Simulation summary

compound & symmetry & system & method & remark & result \\
\hline
In4AsPSb2 & I-4 & - & MACE-MPA-0 (machine-learned potential) & - & bulk modulus 46 GPa \\
ScRhZn4 & F-43m & - & DFT (r2SCAN) & doubtful & mean electronic dielectric constant ε_∞ 27.27; directionally averaged long-wavelength refractive index 5.222 \\
Ba3SrNb2O9 & P-3m1 & +2.4% biaxial strain in (0001), no Poisson relaxation & M08-SO & - & calculated bandgap 7.3 eV \\
In5N3P2 & R-3m & - & AM05 & doubtful & electronic density of states near the Fermi level (within about 0.2 eV) 0.236 states/eV per atom \\
CsAgZnTe2 & I-4m2 & - & DFT-PBEsol & - & harmonic mean of the directional hole effective masses 0.339 mₑ \\
BaSb2O6 & Pbam & - & hybrid DFT (HSE06) & - & theoretical density 6.467 g/cm3; mean nearest-neighbour distance 2.042 Å; cell parameter a 6.069 Å; lattice constant b 10.33 Å; unit cell dimension c 3.906 Å; ⟨d_NN⟩ (Sb site, 6-fold coordination) 1.983 Å \\
Y6C3SeS2 & C2/m & - & SevenNet-l3i5 (machine-learned potential) & - & polycrystalline transverse sound velocity 3.538 km s⁻¹; Debye temperature from elastic constants 435.1 K \\
ScRhNi2 & P4/mmm & - & PET-OMat-S (machine-learned potential) & - & atomic volume 14 A^3/atom \\
BaAl2GaSi & I4mm & - & MS2 & doubtful: it includes the strain energy of another functional's geometry & enthalpy of mixing ΔH_mix from the I4mm end members BaGa3Si and BaAl3Si 0.237 meV atom⁻¹ \\
LaSeO3H & P21/m & - & r2SCAN+D4 & - & atomic volume 19 A^3/atom \\
CaHfF6 & Fm-3m & - & DFT (LDA) & - & calculated bandgap 7.4 eV \\
SrEuCu2As2 & P-3m1 & - & DFT (r2SCAN) & without LO-TO splitting & ω_max(Γ) 209 cm^-1 \\
HfSeH2 & R3m & - & DFT-PBEsol & doubtful & static ε_r 40 \\
Hf3NbCN3 & Pmmm & using the Hf3ZrCN3 cell parameters & DFT (r2SCAN) & - & electronic density of states near the Fermi level (within about 0.2 eV) 0.303 states/eV per atom \\
SnO2 & P-3m1 & - & DFT (LDA) & - & lowest ω_opt(Γ) (< 0 if imaginary) 418.9 cm^-1 \\
In2Al3P2Sb3 & R3m & - & PET-OMat-S (machine-learned potential) & - & lowest ω_opt(Γ) (< 0 if imaginary) 31.22 cm^-1 \\